Relaxed structures from a DFT study of the gas-phase ligand exchange Hf(CH3)2F2 + Al(CH3)3 → Hf(CH3)3F + Al(CH3)2F

They can include metastable forms and fragments. Learned potentials proposed many of the starting structures.

A free molecule (2 C, 2 F, 6 H and 1 Hf atoms, singlet), relaxed in ωB97X-D3(BJ):
11
pbc="F F F"
Hf 0.803 0.465 -0.01
C -1.206 1.247 -0.481
H -1.657 0.688 -1.321
H -1.881 1.138 0.388
H -1.202 2.315 -0.762
C 0.491 -1.662 0.488
H -0.19 -1.764 1.353
H 0.029 -2.199 -0.36
H 1.426 -2.191 0.743
F 1.482 1.373 1.53
F 1.905 0.59 -1.568

The products' complex (1 Al, 5 C, 2 F, 15 H and 1 Hf atoms, singlet), relaxed in ωB97X-D3(BJ):
24
pbc="F F F"
Hf -1.057 -0.195 -0.326
C -1.23 -0.535 -2.498
H -0.83 -1.529 -2.77
H -0.672 0.213 -3.091
H -2.285 -0.493 -2.823
C -2.397 1.557 -0.227
H -3.362 1.341 -0.72
H -2.609 1.837 0.821
H -1.969 2.449 -0.721
F 1.019 -0.789 -0.513
F 0.229 0.884 1.029
Al 1.896 0.247 0.689
C 2.919 1.602 -0.254
H 3.831 1.179 -0.711
H 2.338 2.072 -1.065
H 3.246 2.41 0.423
C 2.479 -0.851 2.182
H 3.354 -1.468 1.915
H 1.689 -1.539 2.527
H 2.775 -0.235 3.048
C -2.174 -1.819 0.647
H -3.157 -1.919 0.149
H -2.367 -1.623 1.718
H -1.664 -2.796 0.57

The products' complex (1 Al, 5 C, 2 F, 15 H and 1 Hf atoms, singlet), relaxed in ωB97X-D3(BJ):
24
pbc="F F F"
Hf -1.051 -0.659 -0.057
C -2.928 0.45 -0.391
H -3.783 -0.25 -0.371
H -3.094 1.202 0.401
H -2.96 0.974 -1.363
C -1.513 -1.876 1.724
H -1.698 -1.231 2.602
H -2.43 -2.468 1.546
H -0.713 -2.587 1.995
F -0.104 0.901 1.075
F -1.139 -1.979 -1.443
Al 1.34 0.757 -0.027
C 2.79 1.987 0.347
H 2.462 3.037 0.266
H 3.19 1.845 1.365
H 3.63 1.852 -0.356
C 0.307 0.946 -1.75
H -0.313 0.209 -2.293
H 1.188 1.041 -2.415
H -0.226 1.911 -1.797
C 1.613 -1.222 0.212
H 2.568 -1.309 -0.342
H 1.835 -1.466 1.264
H 1.029 -2.067 -0.195
